First-principles data

compound  space group  theory  remark  atomic volume [A^3/atom]
KEuAu2Al2  #8  PBE  -  24.3
IrCo2Ni  #47  CHGNet 0.3.0 (machine-learned potential)  not the ground state  11.7
K4SnSiO6  #11  PBEsol  -  15.8
LaIrP  #109  PET-OMat-S (machine-learned potential)  -  20.9